Computed values

Crystal, Space group, Case, Theory, Mean of the two principal surface stresses (tension positive) [N/m]
CaIn3La5, P-62m, "(10-11) surface plane, terminated by half a plane of LaIn, with La beneath", DFT-r2SCAN, 0.7
RhTe2Y6, Pnma, "(001) surface plane, Te-terminated, with Y and Y beneath", r²SCAN+rVV10, 0.8
Sb8Te3, R-3m, "(01-15) surface plane, Sb-terminated, with Te beneath", r²SCAN+rVV10, 0.4
cubic Laves phase Co2Sc, -, "(110) surface plane, terminated by half a plane of Co, with ScCo beneath", DFT-r2SCAN, 0.9
BiO6Ru2, P-31m, "(10-11) surface plane, O-terminated, with O and Ru beneath", DFT-r2SCAN, 0.0
CaN2Zn2, P-3m1, "(0001) surface plane, Zn-terminated, with N beneath", DFT-r2SCAN, 3.0
Rh2MoO6, P42/mnm, "(110) surface, ending in 3 O over Rh4Mo2O6", DFT-r2SCAN, 0.3
TaMoO4, Cmmm, "(111) surface, ending in 2 O over TaMo", r²SCAN+U, 0.9